First-principles data

Compound	Functional	ΔE<sub>ST</sub> (singlet minus triplet) [eV]
NV⁻ in 3C-SiC with cap C and side Ge and back Sn at (−2, +2, +2)% strain	r2SCAN energies of spin-polarised determinants	0.14